AsPSiZn in Cc, monoclinic by HSE06 → calculated smallest direct gap 1.857 eV, reciprocal of the direction-averaged inverse hole effective mass 0.249 mₑ
cadmium metagermanate in R-3c, rhombohedral by HSE06 → calculated smallest direct gap 2.870 eV, median ħω of optical transitions 10.95 eV
AsFMgO4Pb in C2/c, monoclinic by r2SCAN → calculated smallest direct gap 4.059 eV
C7H6Cl4N2O2 in Cc by HSE06+D3 → calculated smallest direct gap 3.903 eV, reciprocal of the direction-averaged inverse hole effective mass 5.598 mₑ